{"compound": "BaAu2Al3", "space_group": "C2/m", "system": "(110) surface plane, thickness t = 12.5 Å", "method": "PBEsol", "WF [eV]": 3.44}
{"compound": "Ba2IrBiN", "space_group": "P4/mmm", "method": "r2SCAN", "electronic density of states near the Fermi level (within about 0.4 eV) [states/eV per atom]": 0.331}
{"compound": "CrMnFeNi5", "space_group": "Immm", "method": "PBEsol+DMFT", "maximum long-time d-shell magnetic moment in the paramagnetic phase [μB]": 2.963, "max. instantaneous d moment [μB]": 3.272}
{"compound": "double perovskite La2FeCoO6", "space_group": "R-3", "method": "HSE06", "largest atomic spin magnetic moment [μB]": 4.095}
{"compound": "In4AlP2Sb3", "space_group": "Cm", "system": "(010) surface plane, thickness t = 8.7 Å", "method": "r2SCAN", "ionization energy [eV]": 5.07}
{"compound": "NbNiAs", "space_group": "Pnma", "system": "(100) surface plane, thickness t = 6.2 Å", "method": "TM", "remark": "doubtful: it includes the strain energy of another functional's geometry", "surface formation energy [J/m^2]": 2.64}
{"compound": "Ta3W2Fe", "space_group": "P4/mmm", "system": "neutral iron vacancy defect (VFe), cell size N_atoms = 24", "method": "PBEsol+DMFT", "maximum long-time d-shell magnetic moment in the paramagnetic phase [μB]": 0.468, "max. instantaneous d moment [μB]": 1.840}
{"compound": "In2SSeTe", "space_group": "Cm", "method": "LDA", "electronic density of states near the Fermi level (within about 0.2 eV) [states/eV per atom]": 0.302}
{"compound": "CaLa2ThN4", "space_group": "I4/mmm", "system": "cerium dopant on a thorium site (CeTh), on 1 of 4 sublattice sites", "method": "DSH", "computed widest band gap in the vicinity of the Fermi level [eV]": 1.277, "computed energy separation between the highest filled and lowest empty states [eV]": 1.277}
{"compound": "In3GaSe3S", "space_group": "P1", "method": "rev-vdW-DF2", "cell volume per atom [A^3/atom]": 27.8}
{"compound": "Pt8PdAl2", "space_group": "C2/m", "system": "(100) surface plane, thickness t = 13.3 Å", "method": "r²SCAN+SOC", "WF [eV]": 4.90}
{"compound": "Co2Pd2Ni5", "space_group": "C2/m", "method": "MACE-MPA-0 (machine-learned potential)", "bulk modulus K [GPa]": 193}